Computed values

Formula & Symmetry & Theory & Result \\
\hline
LiLaTc2O6 & R-3 & r2SCAN meta-GGA & calculated band gap 1.43 eV \\
monoclinic RhIr2Te3Cl3 & C2/m & r2SCAN+D4 & volume 23.8 Å³ per atom \\